Calculated properties

Q: What does HSE06 give for Mo3CAs (space group Cmcm)?
A: The volume is 13.4 Å³ per atom.